DFT results

According to r2SCAN meta-GGA, amorphous 42.1ZrO$_{2}$-40.9HfO$_{2}$-17Ta$_{2}$O$_{5}$ (mol%) (remark: a learned potential made the glass) has a static dielectric constant of 21.684.
At the r2SCAN meta-GGA level, amorphous Al$_{0.61}$B$_{0.33}$Si$_{0.06}$O$_{0.781}$N$_{0.499}$ (remark: a learned potential made the glass) shows a static dielectric constant of 7.553.
At the r2SCAN meta-GGA level, amorphous Ge$_{8}$Se$_{92}$ (remark: a learned potential made the glass) shows a static dielectric constant of 7.865.
According to r2SCAN meta-GGA, non-crystalline B16.1Si13.3Ba10.9O56.2N3.6 (remark: a learned potential made the glass) has a static dielectric constant of 7.464.
At the r2SCAN meta-GGA level, amorphous Si65Sr35 oxynitride with 59% N (remark: a learned potential made the glass) shows a static dielectric constant of 10.499.
According to r2SCAN meta-GGA, amorphous As$_{34}$Ge$_{29}$S$_{37}$ (remark: a learned potential made the glass) has a static dielectric constant of 10.692.
According to r2SCAN meta-GGA, amorphous 44.3Al$_{2}$O$_{3}$-19.7Y$_{2}$O$_{3}$-36.1SiO$_{2}$ (mol%) (remark: a learned potential made the glass) has a static dielectric constant of 9.263.
At the r2SCAN meta-GGA level, amorphous Hf$_{0.84}$Al$_{0.16}$O$_{0.92}$N$_{0.666}$ (remark: a learned potential made the glass) shows a static dielectric constant of 21.174.
At the r2SCAN meta-GGA level, amorphous Si44Al33Ca23 oxynitride with 50% N (remark: a learned potential made the glass) shows a static dielectric constant of 9.338.
According to r2SCAN meta-GGA, amorphous In45Sn34Si21 oxide (remark: a learned potential made the glass) has a static dielectric constant of 12.628.
At the r2SCAN meta-GGA level, amorphous 81.3HfO$_{2}$-9.9Ta$_{2}$O$_{5}$-8.8GeO$_{2}$ (mol%) (remark: a learned potential made the glass) shows a static dielectric constant of 18.074.
At the r2SCAN meta-GGA level, amorphous 66.7Ta$_{2}$O$_{5}$-33.3HfO$_{2}$ (mol%) (remark: a learned potential made the glass) shows a static dielectric constant of 16.939.
According to r2SCAN meta-GGA, amorphous Si$_{0.79}$Ca$_{0.21}$O$_{1.049}$N$_{0.494}$ (remark: a learned potential made the glass) has a static dielectric constant of 7.659.
At the r2SCAN meta-GGA level, amorphous 75.4TiO$_{2}$-9.3Nb$_{2}$O$_{5}$-15.3GeO$_{2}$ (mol%) (remark: a learned potential made the glass) shows a static dielectric constant of 23.830.
According to r2SCAN meta-GGA, amorphous Si60Al40 oxynitride with 22% N (remark: a learned potential made the glass) has a static dielectric constant of 7.166.
At the r2SCAN meta-GGA level, amorphous 48.4Al$_{2}$O$_{3}$-36.1SiO$_{2}$-15.6B$_{2}$O$_{3}$ (mol%) (remark: a learned potential made the glass) shows a static dielectric constant of 7.056.
According to r2SCAN meta-GGA, amorphous Si73Y27 oxynitride with 34% N (remark: a learned potential made the glass) has a static dielectric constant of 9.243.
At the r2SCAN meta-GGA level, amorphous Hf75Sr25 oxynitride with 27% N (remark: a learned potential made the glass) shows a static dielectric constant of 18.238.
According to r2SCAN meta-GGA, amorphous Si$_{0.95}$Zr$_{0.05}$O$_{0.286}$N$_{1.143}$ (remark: a learned potential made the glass) has a static dielectric constant of 8.866.
According to r2SCAN meta-GGA, amorphous B55H45 at 1.846 g/cm³ (remark: a learned potential made the glass) has a static dielectric constant of 7.990.
At the r2SCAN meta-GGA level, amorphous Si$_{0.5}$La$_{0.31}$Zr$_{0.19}$O$_{0.942}$N$_{0.602}$ (remark: a learned potential made the glass) shows a static dielectric constant of 15.505.
At the r2SCAN meta-GGA level, amorphous 94.2SiO$_{2}$-5.8Na$_{2}$O (mol%) (remark: a learned potential made the glass) shows a static dielectric constant of 4.440.
At the r2SCAN meta-GGA level, amorphous 58.6SiO$_{2}$-36.6MgO-4.7K$_{2}$O (mol%) (remark: a learned potential made the glass) shows a static dielectric constant of 6.417.
According to r2SCAN meta-GGA, amorphous Zn78Ga15In7 oxide (remark: a learned potential made the glass) has a static dielectric constant of 11.930.
At the r2SCAN meta-GGA level, amorphous 31.5In$_{2}$O$_{3}$-38.4SnO$_{2}$-24.7ZnO-5.5Ga$_{2}$O$_{3}$ (mol%) (remark: a learned potential made the glass) shows a static dielectric constant of 14.814.
At the r2SCAN meta-GGA level, amorphous 87ZrO$_{2}$-13HfO$_{2}$ (mol%) (remark: a learned potential made the glass) shows a static dielectric constant of 26.219.
According to r2SCAN meta-GGA, amorphous Te$_{33.33}$O$_{66.67}$ (remark: a learned potential made the glass) has a static dielectric constant of 26.13 and an ion-clamped dielectric constant of 4.64.
According to r2SCAN meta-GGA, amorphous 69.5Ta$_{2}$O$_{5}$-30.5TiO$_{2}$ (mol%) (remark: a learned potential made the glass) has a static dielectric constant of 19.647.
At the r2SCAN meta-GGA level, amorphous 43.4Ta$_{2}$O$_{5}$-35.7HfO$_{2}$-11.6Al$_{2}$O$_{3}$-9.3TiO$_{2}$ (mol%) (remark: a learned potential made the glass) shows a static dielectric constant of 15.362.
At the r2SCAN meta-GGA level, amorphous Si$_{59}$C$_{41}$ (ρ = 2.449 g/cm³) (remark: a learned potential made the glass) shows a static dielectric constant of 15.323.
According to r2SCAN meta-GGA, amorphous Al93Ta7 oxide (remark: a learned potential made the glass) has a static dielectric constant of 9.020.
According to r2SCAN meta-GGA, amorphous 63.2SiO$_{2}$-17P$_{2}$O$_{5}$-19.9BaO (mol%) (remark: a learned potential made the glass) has a static dielectric constant of 5.831.